Computed values

Formula; System; Theory; Theoretical smallest valence-to-conduction band gap at the same k-point [eV]
Sn2N2ClBr; sheet; DFT-LDA; 0.849